Calculated properties

## monoclinic Al2S2Se [#9]
DFT-PBEsol results
calculated energy gap: 2.7 eV

## Be2HgSSe2 [Cmc21]
DFT-HSE06 results
calculated energy gap: 2.8 eV